Simulation summary

| Crystal | Symmetry | System | Functional | Remark | Result |
|---|---|---|---|---|---|
| Ta3W13 | Amm2, No. 38 | niobium-for-tantalum substitution (next to 2 Ta and 6 W), 1 in 6 | r2SCAN+SOC | - | near-Fermi-level density of states (DOS, window half-width ≈ 0.4 eV) 0.350 states/eV per atom |
| FePt2Zn(110) slab | P4/mmm, No. 123 | 9.8 Å film | DFT-LDA | doubtful: it includes the strain energy of another functional's geometry | surface energy σ 2.37 J m⁻² |
| InGa2P3(100) slab | C2, No. 5 | 17.7 Å film | r2SCAN+D3(BJ)-ATM+SOC | - | electron affinity (EA) 3.93 eV |
| Ca3SnSe4(110) slab | P4/mmm, No. 123 | 14.7 Å film | SCAN+rVV10 | - | IP 3.96 eV |
| Bi2Se3O10 | C2/c | In substituting for Bi, 1 in 4 | HSE12 | - | calculated largest energy gap near the Fermi level 5.020 eV; calculated energy separation between the highest filled and lowest empty states 5.020 eV |
| In7GaAs8 | I-4m2, No. 119 | tellurium-for-arsenic substitution (next to 4 In), 1 in 16 | GGA-PBEsol | - | calculated energy separation between the highest filled and lowest empty states 0.000 eV |
| Fe5Co2Ni | I4/mmm | neutral Fe vacancy (next to 8 Fe), 32-atom cell | PBEsol+DMFT | - | largest paramagnetic-state d-shell local moment at long times 2.471 Bohr magnetons; largest instantaneous d-shell magnetic moment 2.724 Bohr magnetons |
| NbWS3Se | Pm | sheet, 1 layer | r2SCAN+D3(BJ) | doubtful | work function 5.74 eV |
| Fr5AuBr4(100) slab | I4/mmm, No. 139 | 5.2 Å film | HSE06 hybrid DFT | - | IP 4.73 eV |
| LuScS2Br2 | Pmm2, No. 25 | 2D sheet, 2 layers | HISS | doubtful | electron affinity (EA) 4.12 eV |
| Pb2SnS3(100) slab | Immm, No. 71 | 6.2 Å film | r2SCAN meta-GGA | - | work function 4.24 eV |
| CoAl5 | I4/mcm, No. 140 | neutral aluminum monovacancy (9-fold site), 24-atom cell | PBEsol+DMFT | - | largest paramagnetic-state d-shell local moment at long times 0.065 Bohr magnetons; largest instantaneous d-shell magnetic moment 1.320 Bohr magnetons |